Calculated properties

Task: estimate the BLYP result for V2Co (space group I4/mcm).
Answer: cell volume per atom 13.1 Å^3/atom

Q: What does DFT-PBEsol give for Au2InGaO4 (space group Pmma) (remark: without LO-TO splitting)?
A: The ω_max(Γ) is 669 cm⁻¹.

Task: estimate the DFT (LDA) result for Sr2AgZn (space group P4/mmm).
Answer: cell volume per atom 26.7 Å^3/atom

Q: What does DFT-PBEsol give for CaGa2Se2Te2 (space group Cccm) (remark: doubtful)?
A: The static dielectric constant is 15.5.

Q: What does DFT-r2SCAN give for Al3P2As (space group C222) (at 4.5 GPa) (remark: without LO-TO splitting)?
A: The ω_max(Γ) is 469 cm⁻¹.

Q: What does PET-OMat-S (machine-learned potential) give for OsGaIn (space group I4mm)?
A: The min. optical phonon freq. at Γ (imag. as negative) is 112.8 cm⁻¹.

Task: estimate the vdW-DF2 result for CuNCO (space group Cmcm) (remark: doubtful: it relaxed to a cell whose proportions differ from the given one's by over 8%).
Answer: me* 0.67 m_0

Task: estimate the r2SCAN+rVV10 result for GeP (space group P-3m1).
Answer: min. optical phonon freq. at Γ (imag. as negative) 74.21 cm⁻¹

Task: estimate the DFT-r2SCAN result for SrCaNI (space group P-3m1).
Answer: me* 0.70 m_0

Task: estimate the TPSS result for WC-type TaN.
Answer: density of states N(E) averaged over approximately EF ± 0.4 eV 0.051 states/eV per atom

Q: What does DFT-PBEsol give for In7P2As4Sb (space group R3m)?
A: The bulk modulus B is 56 GPa.

Q: What does PET-OMat-S (machine-learned potential) give for BaSr7Pb16 (space group Pm) (remark: without LO-TO splitting)?
A: The ω_max(Γ) is 120 cm⁻¹.

Task: estimate the DFT-HSE06 result for Lu2ScSn3O6 (space group C2/m).
Answer: ΔEf -2.47 eV/atom

Q: What does AM05 give for In4AlSb5 (space group R3m)?
A: The cell volume per atom is 33.8 Å^3/atom.

Task: estimate the mBEEF result for HfZrTiMnAl3 (space group P3m1) (remark: doubtful).
Answer: cell volume per atom 17.3 Å^3/atom

Q: What does PET-MAD-S 1.6 (machine-learned potential) give for Al4AsSbBi2 (space group P2/m)?
A: The ΔEf is 0.07 eV/atom.

Task: estimate the SevenNet-0 (machine-learned potential) result for CaAl2As2 (space group R-3m).
Answer: bulk modulus B 52 GPa

Q: What does HISS+SOC give for RbMg4Sb3 (space group P4/mmm) (at 2 GPa)?
A: The min. optical phonon freq. at Γ (imag. as negative) is 53.03 cm⁻¹.

Task: estimate the DFT-PBEsol result for SiGe5 (space group P-4m2).
Answer: cell volume per atom 22.3 Å^3/atom

Task: estimate the DFT-r2SCAN result for FeAuF6 (space group R-3).
Answer: cell volume per atom 13.6 Å^3/atom

Q: What does DFT (LDA) give for Ba2TlNbO6 (space group Fm-3m) (remark: doubtful: it includes the strain energy of another functional's geometry)?
A: The ΔEf is -2.72 eV/atom.

Q: What does DFT-r2SCAN give for Ta2WNi (space group P4/mmm)?
A: The cell volume per atom is 15.6 Å^3/atom.

Q: What does DFT (LDA) give for Ba2TiSnS6 (space group Fm-3m)?
A: The min. optical phonon freq. at Γ (imag. as negative) is -133.2 cm⁻¹.

Q: What does DFT-HSE06 give for HfWSi (space group Ima2) (remark: doubtful: it includes the strain energy of another functional's geometry)?
A: The ΔEf is -0.43 eV/atom.

Task: estimate the PET-MAD-S 1.6 (machine-learned potential) result for K2LaBiTe4 (space group P2/m).
Answer: isotropic shear modulus μ (Hill approximation) 15.47 GPa, VRH Young's modulus 39.03 GPa, Poisson's ratio (Voigt–Reuss–Hill average) 0.261, polycrystalline P-wave velocity 3.058 km s⁻¹, aggregate shear-wave velocity VS 1.739 km s⁻¹ and elastic Debye temperature θD 171.2 K

Q: What does DFT-r2SCAN give for In2S3 (space group I4_1md)?
A: The min. optical phonon freq. at Γ (imag. as negative) is 38.17 cm⁻¹, the average lattice thermal conductivity at room temperature is 2.164 W/mK, the κL perpendicular to c at room temperature is 2.294 W/mK, the κph ∥ c at room temperature is 1.904 W/mK and the directionally averaged lattice thermal conductivity at room temperature without isotope scattering is 2.167 W/mK.

Q: What does evGW0@r2SCAN give for TaRuAs (space group F-43m) (+1.5% biaxial strain in the (111) plane)?
A: The calculated VBM–CBM gap is 0.74 eV.

Q: What does DFT-r2SCAN give for In2AlGaS4 (space group I-42m) (on the lattice of In2AlGaSe4)?
A: The density of states N(E) averaged over approximately EF ± 0.2 eV is 0.111 states/eV per atom.

Q: What does DFT-PBEsol give for YCuP (space group P-6m2)?
A: The directionally averaged resistivity–mean free path product is 14.08 10⁻¹⁶ Ω m², the in-plane ρ0 × λ (⊥ c) is 14.35 10⁻¹⁶ Ω m², the out-of-plane (c-axis) ρλ product is 13.58 10⁻¹⁶ Ω m², the Poisson's ratio (Voigt–Reuss–Hill average) is 0.222, the polycrystalline P-wave velocity is 6.223 km s⁻¹ and the aggregate shear-wave velocity VS is 3.722 km s⁻¹.

Task: estimate the GW (G0W0 from PBEsol) result for AlTe (space group R-3m) (+1.5% biaxial strain in the (0001) plane, other dimensions held).
Answer: calculated Eg (direct) 2.089 eV

Q: What does DFT-HSE06 give for YScIn2N4 (space group P4mm) (+1% biaxial strain in the (001) plane)?
A: The calculated VBM–CBM gap is 1.56 eV.

Task: estimate the DFT-HSE06 result for Mg2CdZnS4 (space group R3m).
Answer: calculated VBM–CBM gap 3.04 eV